Computed values

[r²SCAN] hexagonal Dy3CuSnSe7 (No. 173), at 300 K: lattice thermal conductivity along the a axis within a single 100 nm grain = 0.51 W/m·K, κL along b in a single 100 nm grain = 0.51 W/m·K, lattice contribution to the thermal conductivity along c within one grain of size 100 nm = 0.62 W/m·K
[r²SCAN] monoclinic La4Al2O9 (No. 14), at 600 K: lattice thermal conductivity along the a axis within a single 100 nm grain = 1.4 W/m·K, κL along b in a single 100 nm grain = 1.2 W/m·K, lattice contribution to the thermal conductivity along c within one grain of size 100 nm = 1.2 W/m·K
[r²SCAN] tetragonal SrZnPF (No. 129), at 300 K: lattice thermal conductivity along the a axis within a single 100 nm grain = 4.8 W/m·K, κL along b in a single 100 nm grain = 4.8 W/m·K, lattice contribution to the thermal conductivity along c within one grain of size 100 nm = 2.6 W/m·K
[r²SCAN] tetragonal Zn3Ga2Cr12S24 (No. 119), at 600 K: lattice thermal conductivity along the a axis within a single 100 nm grain = 4.4 W/m·K, κL along b in a single 100 nm grain = 4.4 W/m·K, lattice contribution to the thermal conductivity along c within one grain of size 100 nm = 2.9 W/m·K
[r²SCAN] monoclinic strontium metatantalate (No. 12), at 600 K: lattice thermal conductivity along the a axis within a single 100 nm grain = 2.2 W/m·K, κL along b in a single 100 nm grain = 4.3 W/m·K, lattice contribution to the thermal conductivity along c within one grain of size 100 nm = 1.7 W/m·K
[r²SCAN] Sc4In2O9 (P-3c1), at 600 K: lattice thermal conductivity along the a axis within a single 100 nm grain = 3.4 W/m·K, κL along b in a single 100 nm grain = 3.4 W/m·K, lattice contribution to the thermal conductivity along c within one grain of size 100 nm = 3.3 W/m·K
[r2SCAN+U] orthorhombic Y3FeO6 (No. 36), at 600 K: lattice thermal conductivity along the a axis within a single 100 nm grain = 2.2 W/m·K, κL along b in a single 100 nm grain = 1.9 W/m·K, lattice contribution to the thermal conductivity along c within one grain of size 100 nm = 2.9 W/m·K
[r2SCAN+U] olivine cobalt(III) phosphate, at 300 K: lattice thermal conductivity along the a axis within a single 100 nm grain = 4.5 W/m·K, κL along b in a single 100 nm grain = 4.5 W/m·K, lattice contribution to the thermal conductivity along c within one grain of size 100 nm = 4.7 W/m·K
[r²SCAN] tetragonal Li4SrN2 (No. 141), at 600 K: lattice thermal conductivity along the a axis within a single 100 nm grain = 4.8 W/m·K, κL along b in a single 100 nm grain = 4.8 W/m·K, lattice contribution to the thermal conductivity along c within one grain of size 100 nm = 1.4 W/m·K
[r2SCAN+rVV10] rhombohedral chromium germanium telluride (No. 148), at 300 K: lattice thermal conductivity along the a axis within a single 100 nm grain = 5.9 W/m·K, κL along b in a single 100 nm grain = 5.9 W/m·K, lattice contribution to the thermal conductivity along c within one grain of size 100 nm = 0.69 W/m·K
[r²SCAN] trigonal SrRuVO6 (No. 143), at 300 K: lattice thermal conductivity along the a axis within a single 100 nm grain = 3.9 W/m·K, κL along b in a single 100 nm grain = 3.9 W/m·K, lattice contribution to the thermal conductivity along c within one grain of size 100 nm = 2.2 W/m·K
[r²SCAN] monoclinic Sm2OS2 (No. 14), at 600 K: lattice thermal conductivity along the a axis within a single 100 nm grain = 1.3 W/m·K, κL along b in a single 100 nm grain = 1.7 W/m·K, lattice contribution to the thermal conductivity along c within one grain of size 100 nm = 1.5 W/m·K
[r²SCAN] ZnPt3O6 (Cmmm), at 300 K: lattice thermal conductivity along the a axis within a single 100 nm grain = 8.9 W/m·K, κL along b in a single 100 nm grain = 8.0 W/m·K, lattice contribution to the thermal conductivity along c within one grain of size 100 nm = 15 W/m·K
[r2SCAN+U] rhombohedral La2ZnFeO6 (No. 148), at 300 K: lattice thermal conductivity along the a axis within a single 100 nm grain = 1.7 W/m·K, κL along b in a single 100 nm grain = 1.7 W/m·K, lattice contribution to the thermal conductivity along c within one grain of size 100 nm = 1.9 W/m·K
[r2SCAN+rVV10] orthorhombic Ba2ScGaSe5 (No. 36), at 300 K: lattice thermal conductivity along the a axis within a single 100 nm grain = 2.7 W/m·K, κL along b in a single 100 nm grain = 0.65 W/m·K, lattice contribution to the thermal conductivity along c within one grain of size 100 nm = 0.96 W/m·K
[r2SCAN+rVV10] ZnAs2O4 (P21/c), at 300 K: lattice thermal conductivity along the a axis within a single 100 nm grain = 3.4 W/m·K, κL along b in a single 100 nm grain = 3.0 W/m·K, lattice contribution to the thermal conductivity along c within one grain of size 100 nm = 1.1 W/m·K